Task: estimate the r2SCAN, against HSE06's band edges result for N_O in KCuU2V2O12 [P2_1/c, monoclinic].
Answer: dopant acceptor level above the VBM 0.85 eV and deepest defect level measured from the nearest band edge 0.85 eV